First-principles data

formula, space group, system, theory, remark, smallest-magnitude principal value of the ²⁷Al hyperfine tensor [MHz], ²⁷Al principal hyperfine constant Aii (middle in magnitude) [MHz], principal ²⁷Al hyperfine coupling of largest magnitude [MHz]
disilicon dinitride oxide (Si2N2O), #36, "boron dopant on a silicon site complexed with an aluminum dopant on a silicon site, charge 0, spin 1, about C1 symmetry, nucleus: Al with 1 O at 1.70 Å and 3 N at 1.81 to 1.93 Å, part of the defect, 1.93 Å from the atom with the most spin", HSE06 hybrid DFT, the isotropic part lacks core polarization, -11.7, -12.6, -13.0
alpha-alumina, -, "zinc dopant on an aluminum site complexed with a carbon dopant on an oxygen site, charge -1, spin 1, about C1 symmetry, nucleus: Al with 5 O at 1.86 to 1.97 Å and 1 C at 2.07 Å, 2.07 Å from the atom with the most spin", HSE06 hybrid DFT, the isotropic part lacks core polarization, 31.6, 31.9, 49.9
4H-silicon carbide, -, "boron dopant on a silicon site complexed with an aluminum dopant on a silicon site, 4H polytype, charge -1, spin 1/2, on the hexagonal site of Si and the quasi-cubic site of Si, about Cs symmetry, nucleus: Al with 4 C at 1.97 to 2.02 Å, part of the defect, 3.13 Å from the atom with the most spin", HSE06 hybrid DFT, the isotropic part lacks core polarization, 0.43, 1.82, 6.34
aluminum nitride (AlN), -, "silicon dopant on an aluminum site complexed with a scandium dopant on an aluminum site, charge 0, spin 1/2, about C1 symmetry, nucleus: Al with 4 N at 1.87 to 1.90 Å, 5.29 Å from the atom with the most spin", HSE06 hybrid DFT, the isotropic part lacks core polarization, 24.6, 24.6, 27.2
baddeleyite-type hafnium oxide, -, "lithium interstitial defect complexed with an aluminum dopant on a hafnium site, charge +1, spin 1/2, about C1 symmetry, nucleus: Al with 5 O at 1.82 to 1.95 Å and 1 Li at 2.41 Å, part of the defect, 1.9 Å from the atom with the most spin", HSE06 hybrid DFT, the isotropic part lacks core polarization, -10.5, -12.4, -13.1
cubic diamond (carbon), -, "substitutional aluminum complexed with substitutional aluminum, charge +1, spin 1/2, about Cs symmetry, nucleus: Al with 6 C at 1.86 to 2.30 Å and 1 Al at 2.19 Å, part of the defect, 1.94 Å from the atom with the most spin", HSE06 hybrid DFT, the isotropic part lacks core polarization, -42.6, -86.1, -90.0